optB88-vdW predicts that InAl3N2As2 in Cm has a D(E) averaged from about 0.2 eV below to about 0.2 eV above EF of 0.111 states/eV per atom.

WC gives Pt2AuZn3 in P4/mmm (at 3 GPa) a D(E) averaged from about 0.2 eV below to about 0.2 eV above EF of 0.263 states/eV per atom.